With ωB97M-V//ωB97X-D3(BJ), we obtain for the reactant complex of the gas-phase ligand exchange Al(CH3)2Cl + AlI3 → Al(CH3)ClI + Al(CH3)I2 (singlet) (remark: not checked against measurements) a H − H(separated reactants) at 298 K of -118.9 kJ/mol.
With PBE0-D3(BJ)//ωB97X-D3(BJ), we obtain for an intermediate in the oxidative addition reaction RhCl(PF3) + SiH2Cl2 → RhH(SiHCl2)Cl(PF3) in the gas phase (triplet, with both the old and the new bonds) (remark: not checked against measurements) a H − H(separated reactants) at 298 K of -59.2 kJ/mol.
Calculations on an intermediate of the gas-phase ligand exchange HfCl4 + AlH(CH3)2 → HfHCl3 + Al(CH3)2Cl (singlet, with both the old and the new bonds) with r2SCAN-D4//ωB97X-D3(BJ) (remark: not checked against measurements) yield a H − H(separated reactants) at 298 K of -95.6 kJ/mol.
With ωB97M-V//ωB97X-D3(BJ), we obtain for the product complex of the gas-phase reaction Zr(N(CH3)2)4 + SiH(NH2)3 → ZrH(N(CH3)2)3 + Si(NH2)3(N(CH3)2) (singlet; second reactant: a molecular model of a hydride on nitride; surface modeled: silicon nitride) (remark: not checked against measurements) a H − H(separated reactants) at 298 K of -58.3 kJ/mol.
With PBE0-D3(BJ)//ωB97X-D3(BJ), we obtain for the product complex of the gas-phase protolysis IrCp(CO)2 + HI → IrI(CO)2 + CpH (singlet) (remark: not checked against measurements) a H − H(separated reactants) at 298 K of -61.3 kJ/mol.
With PW6B95-D3(BJ)//ωB97X-D3(BJ), we obtain for the product complex of the gas-phase ligand exchange TiBr4 + Al(C2H5)3 → Ti(C2H5)Br3 + Al(C2H5)2Br (singlet) (remark: not checked against measurements) a H − H(separated reactants) at 298 K of -97.2 kJ/mol.
Calculations on the prereaction complex for gas-phase formation of CuI and HCl from CuCl and HI by protonolysis (singlet) with ωB97M-V//ωB97X-D3(BJ) (remark: not checked against measurements) yield a H − H(separated reactants) at 298 K of -89.3 kJ/mol.
With PW6B95-D3(BJ)//ωB97X-D3(BJ), we obtain for a reaction intermediate of RhCl(CO)2(g) + Si2H6(g) → Rh(SiH3)(CO)2(g) + SiH3Cl(g) (singlet, whose only reacting bonds are the old Rh-Cl and the new Rh-Si, off the path) (remark: not checked against measurements) a H − H(separated reactants) at 298 K of -119.2 kJ/mol.
Calculations on an intermediate of the gas-phase ligand exchange Ir(acac)(CO)2 + SiH(CH3)3 → IrH(CO)2 + Si(CH3)3(OC(CH3)(CHC(CH3)(O))) (singlet, whose only reacting bonds are the old Ir-O and the new Ir-H; acac: acetylacetonate) with r2SCAN-D4//ωB97X-D3(BJ) (remark: not checked against measurements) yield a H − H(separated reactants) at 298 K of -33.5 kJ/mol.
Calculations on the reactant complex of the gas-phase oxidative addition Ni(PF3)3 + SiH2Cl2 → Ni(SiH2Cl)Cl(PF3)3 (singlet) with ωB97M-V//ωB97X-D3(BJ) (remark: not checked against measurements) yield a H − H(separated reactants) at 298 K of -65.1 kJ/mol.
With PW6B95-D3(BJ)//ωB97X-D3(BJ), we obtain for an intermediate structure along the reaction coordinate for gas-phase BH3 addition to MoO2Cl2 yielding MoH(O)(BH2O)Cl2 (singlet, with both the old and the new bonds) (remark: not checked against measurements) a H − H(separated reactants) at 298 K of -86.4 kJ/mol.
With r2SCAN-D4//ωB97X-D3(BJ), we obtain for the product complex (PC) of RuO4(g) + Si(OSiH3)3(g) → RuO3(g) + Si(O)(OSiH3)3(g) (doublet; second reactant: a molecular model of an E′ centre, which is a threefold Si with an unpaired electron; surface modeled: silica) (remark: not checked against measurements) a H − H(separated reactants) at 298 K of -341.2 kJ/mol.
Calculations on the reactant complex of the gas-phase protolysis Co(acac)2 + N2H4 → Co(NH2NH)(acac) + Hacac (quartet; Hacac: acetylacetone (enol), acac: acetylacetonate) with r2SCAN-D4//ωB97X-D3(BJ) (remark: not checked against measurements) yield a H − H(separated reactants) at 298 K of -42.7 kJ/mol.
Calculations on an intermediate of the gas-phase ligand exchange RhCl(CO)2 + Al(N(CH3)2)3 → Rh(N(CH3)2)(CO)2 + Al(N(CH3)2)2Cl (singlet, with both the old and the new bonds) with ωB97M-V//ωB97X-D3(BJ) (remark: not checked against measurements) yield a H − H(separated reactants) at 298 K of -237.7 kJ/mol.
Calculations on the product complex of the gas-phase ligand exchange TiCl4 + Al(N(CH3)2)3 → Ti(N(CH3)2)Cl3 + Al(N(CH3)2)2Cl (singlet) with PBE0-D3(BJ)//ωB97X-D3(BJ) (remark: not checked against measurements) yield a H − H(separated reactants) at 298 K of -204.7 kJ/mol.
With ωB97M-V//ωB97X-D3(BJ), we obtain for the reactant complex of the gas-phase reaction Ru(dmbd)(CO)2 + cyclo[NHSiH2NHSiH2] → RuH(cyclo[NSiH2NHSiH2])(dmbd)(CO)2 (singlet; second reactant: a molecular model of a silazane ring of two Si; surface modeled: silicon nitride; dmbd: 2,3-dimethylbutadiene) (remark: not checked against measurements; a structure keeps a stray imaginary mode) a H − H(separated reactants) at 298 K of -125.3 kJ/mol.
With r2SCAN-D4//ωB97X-D3(BJ), we obtain for the pre-reactive complex for the oxidative addition reaction Mo(CO)5 + SiH2Cl2 → MoH(SiHCl2)(CO)5 in the gas phase (singlet) (remark: not checked against measurements) a H − H(separated reactants) at 298 K of -58.2 kJ/mol.
Calculations on the product complex of the gas-phase ligand exchange TaF5 + Al(C2H5)3 → Ta(C2H5)F4 + Al(C2H5)2F (singlet) with PBE0-D3(BJ)//ωB97X-D3(BJ) (remark: not checked against measurements) yield a H − H(separated reactants) at 298 K of -164.7 kJ/mol.
With PW6B95-D3(BJ)//ωB97X-D3(BJ), we obtain for the product complex of the gas-phase ligand exchange TiF4 + Al(N(CH3)2)3 → Ti(N(CH3)2)F3 + Al(N(CH3)2)2F (singlet) (remark: not checked against measurements) a H − H(separated reactants) at 298 K of -215.9 kJ/mol.
Calculations on the prereaction complex for gas-phase formation of In(HCOO)(CH3)2 and CH4 from In(CH3)3 and HCOOH by protonolysis (singlet) with PW6B95-D3(BJ)//ωB97X-D3(BJ) (remark: not checked against measurements) yield a H − H(separated reactants) at 298 K of -42.4 kJ/mol.
Calculations on the post-reaction complex for the gas-phase ligand metathesis ZrF4 + Al(C2H5)3 → Zr(C2H5)F3 + Al(C2H5)2F (singlet) with r2SCAN-D4//ωB97X-D3(BJ) (remark: not checked against measurements) yield a H − H(separated reactants) at 298 K of -137.3 kJ/mol.
Calculations on the reactant complex of the gas-phase ligand exchange IrCl(CO)3 + BH3 → IrH(CO)3 + BH2Cl (singlet) with PBE0-D3(BJ)//ωB97X-D3(BJ) (remark: not checked against measurements) yield a H − H(separated reactants) at 298 K of -43.5 kJ/mol.
Calculations on the reactant complex of the gas-phase abstraction MoO2Cl2 + SiCl3 → MoO2Cl + SiCl4 (doublet) with PBE0-D3(BJ)//ωB97X-D3(BJ) (remark: not checked against measurements) yield a H − H(separated reactants) at 298 K of -12.3 kJ/mol.
Calculations on the reactant complex (RC) for the ligand-exchange reaction SiH2Cl2 + Al(C2H5)3 → SiHCl2CH2CH3 + AlH(C2H5)2 in the gas phase (singlet) with PW6B95-D3(BJ)//ωB97X-D3(BJ) (remark: not checked against measurements) yield a H − H(separated reactants) at 298 K of -28.9 kJ/mol.
Calculations on the reactant complex of the gas-phase reaction MoH2Cp2 + Si(OH)4 → MoH2(OSi(OH)3)Cp + CpH (singlet; second reactant: a molecular model of a silanol, in a model with no Si-H; surface modeled: silica) with PBE0-D3(BJ)//ωB97X-D3(BJ) (remark: not checked against measurements) yield a H − H(separated reactants) at 298 K of -40.6 kJ/mol.
Calculations on the reactant complex of the gas-phase oxidative addition Ru(CH2CHCHCH2)(CO)2 + HCl → RuH(CH2CHCHCH2)Cl(CO)2 (singlet) with r2SCAN-D4//ωB97X-D3(BJ) (remark: not checked against measurements) yield a H − H(separated reactants) at 298 K of -40.5 kJ/mol.
With ωB97M-V//ωB97X-D3(BJ), we obtain for the reactant-side complex (gas-phase ligand exchange, NbCl5 + SiH3N(CH3)2 → Nb(N(CH3)2)Cl4 + SiH3Cl) (singlet) (remark: not checked against measurements) a H − H(separated reactants) at 298 K of -79.8 kJ/mol.
Calculations on the reactant-side complex (gas-phase ligand exchange, InCl3 + SiH3N(CH3)2 → In(N(CH3)2)Cl2 + SiH3Cl) (singlet) with PBE0-D3(BJ)//ωB97X-D3(BJ) (remark: not checked against measurements) yield a H − H(separated reactants) at 298 K of -118.5 kJ/mol.
Calculations on the reactant complex of the gas-phase ligand exchange MoH2Cp2 + AlH3 → MoH3Cp + AlH2Cp (singlet) with ωB97M-V//ωB97X-D3(BJ) (remark: not checked against measurements) yield a H − H(separated reactants) at 298 K of -92.0 kJ/mol.
With r2SCAN-D4//ωB97X-D3(BJ), we obtain for the reactant complex of the gas-phase abstraction Ru(EtCp)2 + H → Ru(cyclo[C(CHCH3)CHCHCHCH])(EtCp) + H2 (doublet) (remark: not checked against measurements) a H − H(separated reactants) at 298 K of -2.2 kJ/mol.
Calculations on the reactant complex (RC) for the ligand-exchange reaction HfCl4 + Zn(C2H5)2 → Hf(C2H5)Cl3 + Zn(C2H5)Cl in the gas phase (singlet) with r2SCAN-D4//ωB97X-D3(BJ) (remark: not checked against measurements) yield a H − H(separated reactants) at 298 K of -25.2 kJ/mol.
With PBE0-D3(BJ)//ωB97X-D3(BJ), we obtain for the post-reaction complex for the gas-phase ligand metathesis MoCl5 + Al(CH3)3 → Mo(CH3)Cl4 + Al(CH3)2Cl (doublet) (remark: not checked against measurements) a H − H(separated reactants) at 298 K of -162.9 kJ/mol.